First-principles data

[DFT-r2SCAN] MgCd2Sn2S5 (space group R-3m): bulk modulus = 71 GPa
[PET-OMAD-S (machine-learned potential)] ZrTaSi (space group I4/mmm): bulk modulus = 150 GPa
[MACE-MPA-0+D3(BJ) (machine-learned potential)] AuInGeS₄ (space group I4̄): bulk modulus = 42 GPa
[PET-OMat-S (machine-learned potential)] Mo₄Cr (space group I4/m): bulk modulus = 240 GPa
[GFN1-xTB (tight binding)] B2PN (space group I-42d): bulk modulus = 243 GPa
[vdW-DF2] Zr₂MnIn (space group P4/mmm): bulk modulus = 92 GPa
[MACE-MPA-0 (machine-learned potential)] Co₃Pt₂Cu (space group C2/m): bulk modulus = 204 GPa
[HSE06+D3(BJ)] BiTaS4 (space group P2/m): bulk modulus = 44 GPa
[SevenNet-0 (machine-learned potential)] Fe₃CoNi₂ (space group C2/m), constrained to the Fe₃CoPd₂ lattice (remark: doubtful: it relaxed to a cell whose proportions differ from the given one's by over 8%): bulk modulus = 115 GPa
[PET-OMat-S (machine-learned potential)] Nb₆V₇ (space group R3̄m): bulk modulus = 166 GPa
[DFT-r2SCAN] CoPt (space group Pnma): bulk modulus = 233 GPa
[PET-MAD-S 1.6 (machine-learned potential)] Ga2Al2As3Sb (space group R3m): bulk modulus = 61 GPa
[DFT-PBEsol] Ru₈Cu (space group I4/mmm): bulk modulus = 310 GPa
[DFT-r2SCAN] CuSbN2 (space group I-42d): bulk modulus = 140 GPa
[MACE-MPA-0 (machine-learned potential)] Fe₅Si₇ (space group I4mm): bulk modulus = 148 GPa
[DFT-PBEsol] CoRh6Ni (space group I4/mmm): bulk modulus = 269 GPa
[PET-OMat-S (machine-learned potential)] Zr₄Mg (space group C2/m): bulk modulus = 67 GPa
[PET-OMat-S (machine-learned potential)] SrCoAl2 (space group P21/m): bulk modulus = 50 GPa
[DFT-PBEsol] RhAu₃Cu₄ (space group I4/mmm): bulk modulus = 184 GPa
[PET-OMat-S (machine-learned potential)] Zr₄Ni₄LiAg (space group P4/mbm): bulk modulus = 114 GPa
[MACE-MPA-0 (machine-learned potential)] CdH12TeO9 (space group R3): bulk modulus = 28 GPa
[PET-OMAD-S (machine-learned potential)] ordered InAs₀.₄Sb₀.₆ (space group Imm2): bulk modulus = 46 GPa
[PET-OMat-S (machine-learned potential)] BaSrPt₂Zn₃ (space group Cm): bulk modulus = 57 GPa
[DFT-r2SCAN] NbVInC (space group P3̄m1): bulk modulus = 158 GPa